Computed values

crystal & space group & case & theory & remark & result \\
\hline
PtPdZn2 & Pmmm & - & LDA & - & computed energy gap 0.0 eV \\
Cd3 S1 Se2 & P3m1, #156 & neutral Cd vacancy (site 3 of 6), vs. pure elements, 36 atoms/cell & PBEsol & - & energy of formation 3.9 eV \\
Ga4 Se7 Sn1 & Pc, #7 & neutral antisite Sn on the Se sublattice (site 6 of 7), vs. pure elements, 24 atoms/cell & SCAN & doubtful: it includes the strain energy of another functional's geometry & energy of formation 2.3 eV \\
normal spinel MgGa₂O₄ & - & neutral Mg vacancy, 28 atoms per supercell & PBE+D3(BJ) & - & net spin magnetisation per cell 2 μ_B; maximum site-projected spin moment 0.477 μ_B \\